First-principles data

formula  symmetry  theory  result
C14H14OSe  P-1  r2SCAN+rVV10  electrons per atom (filled shells, Se 4p) 3.9; band centre from the valence band top (filled shells, Se 4p) -2.54 eV
Cr₈Nb₃Ti  P3m1  DFT (r2SCAN)  electrons per atom (filled shells, Ti 3d) 2.7; band centre from the Fermi level (filled shells, Ti 3d) -1.77 eV; electrons per atom (filled shells, Nb 4d) 4.2; band centre from the Fermi level (filled shells, Nb 4d) -2.33 eV; electrons per atom (filled shells, Cr 3d) 5.2; band centre from the Fermi level (filled shells, Cr 3d) -2.03 eV
InCoMg₄  Immm  DFT (r2SCAN)  electrons per atom (filled shells, Co 3d) 8.1; band centre from the Fermi level (filled shells, Co 3d) -1.86 eV; electrons per atom (filled shells, In 5s) 1.7; band centre from the Fermi level (filled shells, In 5s) -5.68 eV; electrons per atom (filled shells, In 5p) 3.7; band centre from the Fermi level (filled shells, In 5p) -2.32 eV
In₂AgY  P4/mmm  DFT (r2SCAN)  electrons per atom (filled shells, In 5p) 2.2; band centre from the Fermi level (filled shells, In 5p) -2.55 eV
Pd4Pt5Ge4  I4/m  DFT (r2SCAN)  electrons per atom (filled shells, Pd 4d) 9.3; band centre from the Fermi level (filled shells, Pd 4d) -3.35 eV; electrons per atom (filled shells, Pt 5d) 9.0; band centre from the Fermi level (filled shells, Pt 5d) -3.69 eV; electrons per atom (filled shells, Ge 4s) 1.4; band centre from the Fermi level (filled shells, Ge 4s) -9.92 eV
AgPdCa₄  P4/mcc  DFT (r2SCAN)  electrons per atom (filled shells, Pd 4d) 9.7; band centre from the Fermi level (filled shells, Pd 4d) -2.97 eV; electrons per atom (filled shells, Ag 4d) 9.9; band centre from the Fermi level (filled shells, Ag 4d) -5.08 eV
wadeite-type SnK₂Si₃O₉  -  DFT (r2SCAN)  electrons per atom (filled shells, Si 3p) 0.9; band centre from the valence band top (filled shells, Si 3p) -4.26 eV; electrons per atom (filled shells, O 2p) 5.2; band centre from the valence band top (filled shells, O 2p) -2.48 eV
InGaS3  P1  r2SCAN+rVV10  electrons per atom (filled shells, S 3p) 4.6; band centre from the valence band top (filled shells, S 3p) -2.76 eV
C₆H₂₂N₄OS₃Sn  P1̄  r2SCAN+rVV10  electrons per atom (filled shells, S 3p) 4.8; band centre from the valence band top (filled shells, S 3p) -1.14 eV
monoclinic cesium hydrogen sulfate  -  DFT (r2SCAN)  electrons per atom (filled shells, Cs 5p) 6.0; band centre from the valence band top (filled shells, Cs 5p) -5.48 eV; electrons per atom (filled shells, H 1s) 0.4; band centre from the valence band top (filled shells, H 1s) -8.16 eV; electrons per atom (filled shells, S 3p) 1.3; band centre from the valence band top (filled shells, S 3p) -5.87 eV
SnGaCa  P3m1  DFT (r2SCAN)  electrons per atom (filled shells, Sn 5p) 3.2; band centre from the Fermi level (filled shells, Sn 5p) -2.82 eV
PrLi₃Se₃  R3̄  DFT (r2SCAN)  electrons per atom (filled shells, Pr 5d) 1.8; electrons per atom (filled shells, Se 4p) 5.0; band centre from the valence band top (filled shells, Se 4p) -1.39 eV